Computed values

## La3AsO3 (space group C2/m), (001) slab, O termination above La
r2SCAN results
filled surface states above valence top: 0.52 eV
empty surface states below conduction bottom: 0.27 eV
tensile surface stress averaged over directions: -0.2 N/m

## Lu4Zr3O12 (space group P1), interstitial zirconium (Zr_{i})
HSE06 results
transition level above valence band (+1/0): 4.69 eV
transition level below conduction band (+1/0): 1.26 eV
transition level above valence band (0/-1): 4.95 eV
transition level below conduction band (0/-1): 1.01 eV

## Hf2InN (space group P63/mmc), (10-11) slab, half a layer of N termination above In
r2SCAN results
outer atoms move out from slab middle (N): -0.28 Å

## Ba2Gd(BO3)2Cl (space group P21/m), (101) slab, Cl termination above 2 O, from the bulk band edges
HSE06 results
ionization potential: 6.91 eV

## MgCuP (space group Pnma), interstitial phosphorus (P_{i})
r2SCAN with HSE06 band edges results
transition level above valence band (0/-1): 0.01 eV
transition level below conduction band (0/-1): 0.48 eV

## Sr4SeS3 (space group C2/m), N on S's site, site 4i at 0.25 0 0.75
HSE06 results
remark: further charges may be stable
transition level above valence band (+2/0): 0.80 eV
transition level below conduction band (+2/0): 2.48 eV
transition level above valence band (0/-1): 1.70 eV
transition level below conduction band (0/-1): 1.57 eV

## Cu2CdGeTeSe3 (space group Cm), Mg on Cu's site
HSE06 results
remark: further charges may be stable
transition level above valence band (+1/0): 0.80 eV
transition level below conduction band (+1/0): 0.00 eV

## DyMoO4Cl (space group C2/m), (001) slab, O termination above Mo, from the bulk band edges
r2SCAN results
remark: 4f levels left out
electron affinity: 5.25 eV

## zinc-blende gallium(III) arsenide, defect pair of arsenic-site nitrogen and a vacant arsenic site (N_{As}–Va_{As})
HSE06 results
remark: N_As–v_As can rearrange into a lower defect; v_As can rearrange into a lower defect
binding energy (positive if they attract) (N_As(0) + v_As(+3) → N_As–v_As(+3)): 0.20 eV
binding energy (positive if they attract) (N_As(0) + v_As(+1) → N_As–v_As(+1)): 0.17 eV
binding energy (positive if they attract) (N_As(0) + v_As(-1) → N_As–v_As(-1)): 0.21 eV

## monoclinic ZrO2 (space group P21/c), Ge on Zr's site next to Sc on Zr's site
r2SCAN results
metastable transition level above valence band (-1/-2): 3.29 eV
metastable transition level above valence band (-2/-3): 3.06 eV

## zinc-blende gallium(III) phosphide (space group F-43m), defect pair of phosphorus-site tellurium and a vacant phosphorus site (Te_{P}–Va_{P})
HSE06 results
remark: Te_P–v_P can rearrange into a lower defect
metastable transition level above valence band (+2/+1): 0.95 eV
metastable transition level below conduction band (+2/+1): 1.29 eV
metastable transition level above valence band (+1/0): 0.66 eV
metastable transition level below conduction band (+1/0): 1.58 eV

## ordered Mg0.5Hg0.5O (space group C2/c), vacant mercury site (Va_{Hg}), host decomposition products as atomic reservoirs
r2SCAN with HSE06 band edges results
remark: The perfect crystal gains by a distortion that a defect or a carrier set off in another calculation, so it is probably unstable at 0 K, and these numbers are for the undistorted form
formation energy with Fermi level at valence band top (charge +2): 0.69 eV
formation energy with Fermi level at valence band top (charge +1): 0.67 eV
formation energy with Fermi level at valence band top (charge -1): 2.95 eV
formation energy with Fermi level at valence band top (charge -2): 4.55 eV

## C14 Laves phase Mg2Cu3Si, (10-10) slab, Mg2Cu termination above 2 Cu
r2SCAN results
work function: 4.00 eV

## lithium metaborate (LiBO2) (space group I-42d), lithium-site gadolinium (Gd_{Li})
HSE06 results
remark: 4f levels left out
transition level above valence band (-2/-3): 8.62 eV
transition level below conduction band (-2/-3): 0.59 eV
transition level above valence band (-3/-4): 8.91 eV
transition level below conduction band (-3/-4): 0.30 eV

## tungsten(VI) oxide (WO3) (space group P4/nmm), neutral vacant oxygen site (Va_{O}), 2c site (0.25, 0.25, 0.51), under O-rich conditions
r2SCAN results
remark: Another defect let the crystal relax to a form that is 6 meV per atom lower, so the crystal is unstable at 0 K, and these numbers are for the undistorted form
unrelaxed formation energy: 5.01 eV
change of net moment: 0.0 μB

## tetragonal STO, interstitial vanadium diffusion, charge state +5
HSE06 results
migration barrier (in all three dimensions): 2.09 eV